Calculations on the gas-phase reaction SiCpMe3 → SiMe3 + Cp with a collision-limit estimate on ωB97M-V//PBE0-D3(BJ) (remark: not checked against measurements) yield a log10 of the upper-bound first-order rate constant (s⁻¹) in the high-pressure limit at 200 °C of -16.3, a log10 of the upper-bound first-order rate constant (s⁻¹) in the high-pressure limit at 300 °C of -10.0 and a log10 of the upper-bound first-order rate constant (s⁻¹) in the high-pressure limit at 400 °C of -5.7.
With r2SCAN+rVV10//rev-vdW-DF2, we obtain for the reaction TiCl4* + H* → TiCl3* + HCl* on Si-terminated C54-TiSi2(111) (remark: this method puts whole depositions too far uphill) an energy of reaction with all species adsorbed separately of 1.06 eV.
Calculations on the reaction [C6H13S]* + MoCl5 → Cl* + [C6H13S]MoCl4 at a full inhibitor layer of hexanethiol (bound by HexSH → C6H13S* + ½ H2; 5.6 per nm²) on bare TiN(100) (1.78 nm² cell, gas at 10 Pa) with transition-state theory on rev-vdW-DF2//r2SCAN+rVV10 (remark: not checked against measurements; a higher saddle may lie on the way; from a constrained structure, not a true saddle; the adsorbed precursor is ionized, so this holds only at about one per cell; with estimated vibrations) yield an Arrhenius activation energy for reaction from the adsorbed state (400 °C) of 2.83 eV and a lg(k/s⁻¹) for the reaction starting from the adsorbed state, 400 °C of -9.9.
Calculations on wurtzite-structure AlN containing 8.33 at.% magnesium and 8.33 at.% silicon relative to total cations ((0001)-oriented film at +3% biaxial strain, single Al40Mg4Si4N48 special quasirandom structure) with r2SCAN+rVV10 yield a V per cation of 21.70 Å^3, a c/a axial ratio of 1.526, a mean internal coordinate u of 0.3904 and an average in-plane normal stress, (σ1 + σ2)/2, tension positive of 12.2 GPa.
Calculations on interstitial O in amorphous In-Ga-Zn oxide (In:Ga:Zn = 1:4:1) (Fermi level at the conduction band minimum, against ½O2) with HISS (remark: a learned potential made the glass; not checked against measurements, and a related check on crystals missed) yield a σ(E_f) over sites, q = 0 of 0.37 eV and a σ(E_f) over sites, q = -2 of 0.46 eV.
With hybrid DFT (HSE06), we obtain for Mg on Si's site next to N on O's site in alpha-quartz SiO2 (space group P3221) (charge 0, spin 1/2, about C1 symmetry, nucleus: N with 1 O at 1.34 Å, 1 Si at 1.79 Å and 1 Mg at 2.10 Å, part of the defect and with the most spin) an isotropic ¹⁴N hfcc of 33.2 MHz, a ¹⁴N anisotropic hyperfine constant b (A∥ = a + 2b) of 38.0 MHz, a ¹⁴N quadrupole coupling constant e²qQ/h of -6.32 MHz, a quadrupolar asymmetry parameter ηQ of 0.73, a spin-up minus spin-down electron count in the atom's Voronoi cell of 0.718 electrons and an integrated s spin density inside the atomic PAW sphere of 0.021 electrons.
Calculations on V_O with added N near the a-Al2O3/a-In3GaZn2O8 interface (z = 5.2 Å into amorphous Al2O3, with z = 0 at interface 1) with DFT (r2SCAN) (remark: one site in one model; a nearby site is lower; a lower state of another sort isn't counted; a lower structure may be missing; not checked against measurements) yield a binding energy of N relative to a free N atom (positive if bound), Fermi level at the VBM of amorphous In3GaZn2O8 of 1.71 eV, an E_bind of N (isolated-atom reference, positive = stable against loss of the atom), EF at mid-gap of amorphous In3GaZn2O8 of 2.46 eV and a N binding energy with EF at the conduction band edge of a-In3GaZn2O8 (free-atom reference, positive = bound) of 3.65 eV.
Calculations on orthorhombic (oIII, Pca2_1) ZrO2 with 1.56% of its oxygen sites left vacant without charge compensation (Zr32O63 supercell, 0% biaxial strain in the (111) film plane) with r2SCAN+rVV10 yield a mean qB(Zr) of 2.65 e and a mean qB(O) of -1.35 e.
Calculations on randomly placed interstitial O atoms in molybdenum (Mo) (space group Im-3m) (concentration of 3.0 per 100 host sites) with r2SCAN on PBEsol geometries yield an approximate percentage of the projected density of states at EF on Mo atoms of 99 % and an approximate percentage of the projected density of states at EF on O atoms of 1 %.
Calculations on the N-decorated Σ3(112)/[1-10] STGB in fcc-Cu (interstitial segregant, 6.39 atoms/nm² of boundary) with PBEsol + Landauer transport (remark: the same calculation in r2SCAN missed its lab check on pure metals' clean boundaries; the solute changed the boundary's structure; may not be converged) yield a change in specific resistance relative to the clean grain boundary of 0.7 fΩ m², a specific resistance of 0.804 fΩ m², a mean probability of electron backscattering at the interface of 47.6 % and an area-normalised Landauer conductance, G/A of 0.5919 ×10¹⁵ S/m².
With HSE06 (partly with r2SCAN force constants) + T-matrix and Boltzmann transport, we obtain for Sn_Zn in indium gallium zinc oxide (ZnInGaO4) (space group R3m) (ordered host, 1×10²⁰ defects per cm³ in charge state +2, excluding free-carrier scattering) (remark: the same calculation in r2SCAN missed its lab check on dopants that give free carriers; the defect's scattering is probably a little low; the real, disordered material conducts heat much less well) an average rate of phonon scattering by defects at 0.5 THz from bond-stiffness changes alone of 0.012 ns⁻¹, an average rate of phonon scattering by defects at 1 THz from bond-stiffness changes alone of 0.18 ns⁻¹, an average rate of phonon scattering by defects at 1.5 THz from bond-stiffness changes alone of 1.1 ns⁻¹, an average rate of phonon scattering by defects at 2 THz from bond-stiffness changes alone of 6.8 ns⁻¹, an average rate of phonon scattering by defects at 3 THz from bond-stiffness changes alone of 39 ns⁻¹ and an average rate of phonon scattering by defects at 4 THz from bond-stiffness changes alone of 30 ns⁻¹.
With rev-vdW-DF2, we obtain for C6H6 adsorbed on the Rh(211) surface (remark: this method missed its lab check on binding energies) a ΔG of adsorption at 200 °C and a pressure of 10 Pa, harmonic adsorbate model of -1.27 eV, a ΔG of adsorption at 300 °C and a pressure of 10 Pa, harmonic adsorbate model of -1.00 eV and a ΔG of adsorption at 400 °C and a pressure of 10 Pa, harmonic adsorbate model of -0.74 eV.